With PBE+U, we obtain for HgVCl4 (Imma) a computed band gap of 1.19 eV.
With r²SCAN, we obtain for MnCuZn (#107) a computed band gap of 0.00 eV.
Calculations on AgZn2InS4 (#82) with r²SCANh yield a computed band gap of 2.09 eV. When Ag0.5In0.5ZnS2 (alloy) is measured, the optical gap is 1.95 eV (solid solution of ZnS and AgInS2).
Calculations on Rb2BaPa2O7 (#139) with HSE yield a computed band gap of 4.98 eV.
Calculations on CdRuBr6 (#149) with r²SCAN+rVV10 yield a computed band gap of 0.16 eV.
Calculations on KCdCl3 (R-3m) with HSE yield a computed band gap of 4.52 eV.
Calculations on LiPbBO3 (#143) with r²SCAN yield a computed band gap of 3.60 eV.
With r²SCAN, we obtain for K2HgSn (Cmcm) a computed band gap of 0.14 eV.
With r²SCAN+U+rVV10, we obtain for Mn12F23 (#25) a computed band gap of 1.21 eV.
With HSE, we obtain for TlPaF6 (#148) a computed band gap of 4.68 eV.
Calculations on UCu5 (#216) with GGA-PBE yield a computed band gap of 0.00 eV. Experimentally, it has a band gap of 0 eV (a metal, no gap).
Calculations on α-titanium nitride iodide (#59) with HSE yield a computed band gap of 0.54 eV.